Computed values

SiO2(101) (α-cristobalite, 4.9 single silanols/nm²), band of the bend of OH bonded to Si (mixed with the motion of the slab's own bonds; the lower in wavenumber of 2 such; one mode per cell) at the reacting site after the step O-HfCl3* + N2H4 → O-HfCl2(NHNH2)* + HCl (earlier: HfCl4 binds at O-H and loses Cl as HCl), 1.6 nm² per periodic cell by r²SCAN+rVV10 (remark: the product may have lower forms; less sure, as it couples to atoms that were held) => fraction of the band's vibrational character from the assigned motion 70 %
Ru(0001) (clean), band of the bend of CH bonded to two C and Ru (mixed with the bend of CH bonded to two C; skeletal bend at CH bonded to two C and Ru; the 5th highest in wavenumber of 6 such; 2 modes per cell) at the reacting site before the step C5H5* + H* → CpH (earlier: CpH dissociates at a bond to H), 1.0 nm² per periodic cell by r²SCAN+rVV10 => fraction of the band's vibrational character from the assigned motion 55 %
β-Si3N4(0001) surface terminated with 6.0 NH2 and 6.0 NH per nm², band of the rock of CH2 bonded to C and N (mixed with the rock of CH3 bonded to C; rock of CH3 bonded to N; the higher in wavenumber of 2 such; one mode per cell) at the reacting site after the step N-Hf(NH2)(NEtMe)2* + NH3 → N-Hf(NH2)2(NEtMe)* + HNEtMe (earlier: Hf(NEtMe)4 binds at N-H and loses NEtMe as HNEtMe, then NH3 replaces the grafted group's NEtMe with NH2, releasing HNEtMe), 1.5 nm² per periodic cell by r²SCAN+rVV10 (remark: the product may have lower forms) => fraction of the band's vibrational character from the assigned motion 25 %
Ir(111) (clean), band of the skeletal bend at C bonded to three C and Pt (mixed with the skeletal bend at Ir bonded to C and 9 Ir; skeletal bend at CH bonded to two C, Ir and Pt; the highest in wavenumber of 3 such; one mode per cell) at the reacting site after the step Pt(MeCp)Me3 → C9H15Pt* + H* (Pt(MeCp)Me3 dissociates at a C-H bond of the ring's methyl), 1.0 nm² per periodic cell by r²SCAN+rVV10 (remark: the product may have lower forms) => fraction of the band's vibrational character from the assigned motion 21 %
Mo(110) (clean), band of the torsion of CH3 bonded to three Mo (mixed with the rock of CH3 bonded to three Mo; one mode per cell) at the reacting site after the step AlMe2(OiPr) → AlMe(OiPr)* + Me*, 1.1 nm² per periodic cell by r²SCAN+rVV10 (remark: the product may have lower forms) => fraction of the band's vibrational character from the assigned motion 49 %
bare monoclinic HfO2 (-111) slab, band of the antisymmetric Hf-O stretch of O bonded to three Hf (mixed with the antisymmetric Hf-O stretch of O bonded to two Hf; skeletal bend at Hf bonded to seven O; one mode per cell) at the reacting site after the step HfCl3* → HfCl2* + Cl* (earlier: HfCl4 dissociates at its bond to Cl), 1.3 nm² per periodic cell by r²SCAN+rVV10 (remark: the product may have lower forms; less sure, as it couples to atoms that were held) => fraction of the band's vibrational character from the assigned motion 46 %
Ta(110) (clean), band of the bend of CH bonded to two C and Ru (mixed with the C-C stretch of CH bonded to two C and Ru; the 4th highest in wavenumber of 6 such; 2 modes per cell) at the reacting site after the step RuCp2 → Ru(C5H5)* + C5H5*, 1.2 nm² per periodic cell by r²SCAN+rVV10 (remark: the product may have lower forms) => fraction of the band's vibrational character from the assigned motion 54 %
Al(111) (clean), band of the skeletal bend at C bonded to O and Ru (mixed with the skeletal bend at Ru bonded to three Al and six C; symmetric Ru-C stretch of C bonded to O and Ru; the 2nd highest in wavenumber of 3 such; 2 modes per cell) at the reacting site after the step Ru(dmbd)(CO)3 → Ru(dmbd)(CO)2* + CO* (dmbd = 2,3-dimethylbutadiene), 1.1 nm² per periodic cell by r²SCAN+rVV10 (remark: the product may have lower forms) => fraction of the band's vibrational character from the assigned motion 39 %
amorphous Si2N2O surface carrying 1.7 × 10¹⁴ NH2, 3.4 × 10¹⁴ OH and 3.4 × 10¹⁴ NH per cm², band of the bend of OH bonded to Si (mixed with the antisymmetric Si-N stretch of NH bonded to two Si; the 2nd highest in wavenumber of 3 such; one mode per cell), 1.2 nm² per periodic cell by r²SCAN+rVV10 (remark: one small patch, and a learned potential made the glass) => fraction of the band's vibrational character from the assigned motion 47 %
a-InGaZnO4 surface at a coverage of 6.9 OH/nm², band of the twist of SiH2 bonded to N and O (one mode per cell) at the reacting site before the step O-SiH2(NEt2)* + H2O → O-SiH2(OH)* + HNEt2 (earlier: SiH2(NEt2)2 binds at O-H and loses NEt2 as HNEt2), 1.2 nm² per periodic cell by r²SCAN+rVV10 (remark: one small patch, and a learned potential made the glass) => fraction of the band's vibrational character from the assigned motion 74 %
Si(100)-(2×1), with one H on each dimer atom, band of the skeletal bend at Mo bonded to three N and Si (mixed with the skeletal bend at C bonded to three C and N; the higher in wavenumber of 2 such; 2 modes per cell) at the reacting site after the step Si-H* + Mo(NtBu)2(NMe2)2 → Si-Mo(NtBu)2(NMe2)* + HNMe2, 1.2 nm² cell by r²SCAN+rVV10 (remark: the product may have lower forms) => fraction of the band's vibrational character from the assigned motion 36 %
fully OH-covered Si-face 4H-SiC(0001) surface (one OH on each surface Si), band of the torsion of CH3 bonded to Si (mixed with the skeletal bend at Si bonded to three C and O; 2 modes per cell) at the reacting site after the step O-H* + SiMe3(NMe2) → O-SiMe3* + HNMe2, 1.0 nm² per periodic cell by r²SCAN+rVV10 (remark: an idealized termination; the product may have lower forms; less sure, as it couples to atoms that were held) => fraction of the band's vibrational character from the assigned motion 70 %
hydroxylated α-Al2O3(0001) (15.3 bridging OH/nm²), band of the bend of CH bonded to two C and Ru (mixed with the bend of OH bonded to two Al; the 5th highest in wavenumber of 5 such; 5 modes per cell) at the reacting site after the step O-H* + Ru(EtCp)2 → O-Ru(EtCp)* + EtCpH, 1.4 nm² per periodic cell by r²SCAN+rVV10 (remark: the product may have lower forms) => fraction of the band's vibrational character from the assigned motion 58 %
clean Si0.5Ge0.5(001) with the 2×1 reconstruction, band of the bend of SiH bonded to two Ge and Si (mixed with the twist of SiH2 bonded to C and Si; 3 modes per cell) at the reacting site after the step SiH3CH3(g) → SiH2CH3* + H* (at the two atoms of one dimer (bare Si and bare Si)), 2.5 nm² per periodic cell by r²SCAN+rVV10 (remark: the product may have lower forms) => fraction of the band's vibrational character from the assigned motion 66 %